formula  case  theory  remark  initial-state O 1s binding energy relative to the average for oxygen in the defect-free film [eV]  change in the atom's initial-state O 1s binding energy on introducing the defect [eV]
a-InGaZnO4 model prepared by cooling at 270 K/ps  O atom (bonded to 1 In and 2 Ga; 3.25 Å from the defect) at an O vacancy (charge +2; the missing O was bonded to 1 Ga and 2 Zn; nearest metals Zn at 2.2 Å, Zn at 2.4 Å, Ga at 2.5 Å, Ga at 2.7 Å and Ga at 2.7 Å)  r2SCAN  not checked against measurements; a learned potential made the glass; includes a lasting rearrangement of the glass; without the cell's charged background, about 0.2 eV higher per unit of positive charge; with the core hole its sign may differ  -0.17  0.08